Compound & Case & Functional & Remark & O-Hf separation at the saddle point (bond formed in the reaction) [angstrom] & H-F separation at the saddle point (bond formed in the reaction) [angstrom] & r(H-O) at the TS, bond broken [angstrom] & r(F-Hf) at the TS, bond broken [angstrom] & ω_imag at the TS, lower bound on its absolute value [cm-1] \\
\hline
m-HfO2(-111) fluorinated to 18.3 F per nm² & ligand transfer F* + HCOOH → HCOO* + HF, which hands HCOO to a top Hf atom (originally bonded to 5 F and 3 O), 1.31 nm² cell & r²SCAN+rVV10 & the saddle may be that of another motion; the starting site has a lower form; the surface is metastable, as it has a lower form & 2.21 & 0.95 & 2.33 & 2.22 & 411 \\